DFT results

HSE03 predicts that a nanosheet of BN in Fmm2 (2 layers) has an IP of 6.41 eV.
PET-OMat-S+D3(BJ) (machine-learned potential) gives WMoS₃Te in Pm (remark: without LO-TO splitting) a maximum zone-center phonon frequency (no LO-TO splitting) of 428 cm^-1.
WC gives Si₃C in Imm2 an electronic DOS in a window of about ±0.4 eV centered on the Fermi energy of 0.140 states/eV per atom.
DFT-LDA gives a sheet of gamma-InSe in R3m (1 layer) an IP of 6.22 eV.
r²SCAN gives the (100) surface of RuCoSi2 in P21 (13.8 Å film) (remark: doubtful) a WF of 4.46 eV.
PBE+D3(BJ) gives neutral Te on the Bi site (Te_Bi) (next to 3 Se and 3 Te) in Bi₂Sb₂Se₃Te₃ in Cm (30-atom cell, from the pure elements) an E_f of 1.24 eV.
GGA-PBE gives a Hf substitutional on Ti (Hf_Ti) in Ti₂CN in P3̄m1 (25% Hf) a cell parameter a of 3.056 Å, a c lattice constant of 5.208 Å, a mean dopant–neighbour distance over the 6 closest atoms of 2.253 Å and a per-atom volume change ΔV/V_0 of 5.840 %.
PBEsol+D3(BJ)-ATM predicts that a nanosheet of 1T-TiTe₂ in P3̄m1 (1 layer) has an electronic DOS in a window of about ±0.2 eV centered on the Fermi energy of 0.507 states/eV per atom.
GGA-PBEsol predicts that the (110) surface of TiNbRu2 in Fm-3m (4.4 Å film) has a WF of 4.40 eV.
GGA-PBE gives a (100)-oriented CuBiOTe surface in P4/nmm (4.1 Å film) an electronic DOS in a window of about ±0.2 eV centered on the Fermi energy of 0.139 states/eV per atom.
HSEsol gives Ge₂Sb₂Se₂Te₃ in Cm (remark: doubtful) a computed band gap E_g of 0.39 eV.
PET-MAD-S 1.6 (machine-learned potential) gives the (010) surface of TiIrSi in Pnma (3.8 Å film) a surface energy of 2.57 J/m².
DFT-LDA predicts that the (11-20) surface of MgZnSe2 in P3m1 (6.1 Å film) has an IP of 6.16 eV.
SevenNet-l3i5 (machine-learned potential) gives ordered RuP₀.₅As₀.₅ in Pmc2₁ a lowest ω_opt(Γ) (< 0 if imaginary) of 87.70 cm^-1.
When ZrO2 (tetragonal, P42/nmc) is measured, the mean surface energy is 0.9 J/m² (nanostructure, surface enthalpy, nanocrystalline samples, area from XRD crystallite size, oxide melt solution calorimetry). rigid-ion Morse (force field) predicts that the (100) surface of ZrO2 in P42/nmc (9.0 Å film) (remark: doubtful) has a surface energy of 2.47 J/m².
PBE+D3(BJ) predicts that a nanosheet of bulk Janus 3R-MoSSe (1 layer) has an energy of cleavage of 0.57 J/m².
GGA-PBE predicts that a Sb substitutional on Ca (Sb_Ca) in Li₃CaMnN₃ in R3̄ (1 in 4) has an energy of substitution of 3.95 eV.
DFT-LDA predicts that a sheet of NbW2S6 in Cm (2 layers) has an electronic DOS in a window of about ±0.2 eV centered on the Fermi energy of 0.348 states/eV per atom.
revPBE gives Na₂CuAgCo₄O₈ in P1̄ a frequency of the highest optical mode at Γ in the computed cell of 528.7 cm^-1 and a ΔE_mix vs. C2/m NaAgCo₂O₄ and C2/m NaCuCo₂O₄ of 8.711 meV per atom.
DFT-LDA predicts that a neutral La vacancy in LaB4C2 in P4/mmm (28-atom cell) has an average nearest-neighbor outward relaxation at the defect site of 0.000 Å and a displacement d_max of the most displaced host atom of 0.035 Å.
r²SCAN gives a neutral vacant Ta site (Va_Ta) in Cu3Au-type TaIr₃ (32-atom cell) an electronic DOS in a window of about ±0.4 eV centered on the Fermi energy of 0.598 states/eV per atom.
GGA-PBE predicts that a (100)-oriented Nb₄CN₂ surface in I4̄m2 (8.8 Å film) has a WF of 3.02 eV.
r²SCAN gives Ga₂PN in P3m1 (remark: doubtful: it includes the strain energy of another functional's geometry) a ΔE_mix vs. P63mc GaN and P63mc GaP of 292.1 meV per atom.
LAK gives a P substitutional on Se (P_Se) in Sn₂SeO₃ in R3̄m (1 in 4) (remark: doubtful: it includes the strain energy of another functional's geometry) an energy of substitution of 2.28 eV.
GGA-PBEsol predicts that Pt₃NiSiGe₃ in Pm has an E_f of -0.53 eV atom⁻¹.
GGA-PBEsol predicts that a neutral S self-interstitial (Sᵢ) in YPbPS in P4/mmm (32-atom cell) has an electronic DOS in a window of about ±0.4 eV centered on the Fermi energy of 0.084 states/eV per atom.
GGA-PBEsol predicts that Cs₂HfF₆ in P3̄m1 has a computed band gap E_g of 7.08 eV.
MACE-MPA-0+D3(BJ) (machine-learned potential) gives a Hf substitutional on Zr (Hf_Zr) in BaSrZr₂O₆ in I4̄2m (1 in 8) an energy of substitution of -0.76 eV.
GGA-PBE gives a (0001)-oriented slab of LaCl₃ (about 9 Å thick, with F for the outermost Cl) a nearest-neighbor distance averaged over all atoms of 2.601 Å, a vertical height h between the lowest and highest atoms of 9.065 Å and a substituent–host NN distance in the slab of 2.443 Å.
GGA-PBE gives a neutral vacant N site (Va_N) (site 3 of 3) in YSc₅N₆ in P3̄m1 (36-atom cell) an electronic DOS in a window of about ±0.4 eV centered on the Fermi energy of 0.128 states/eV per atom.
HSE06@PBE gives a sheet of Tl2ClI in Amm2 (1 layer) a computed band gap E_g of 2.72 eV.
WC predicts that the (0001) surface of hcp Rh in P63/mmc (4.3 Å film) (remark: doubtful: it includes the strain energy of another functional's geometry) has a surface energy of 2.30 J/m².